Within PBEsol+D3(BJ), La<sub>2</sub>BiSbO<sub>8</sub> [C2] (remark: doubtful: it includes the strain energy of another functional's geometry) is found to have an E<sub>mix</sub> (ref. LaBiO<sub>4</sub> and LaSbO<sub>4</sub>, both C2/c) of 5.376 meV atom⁻¹.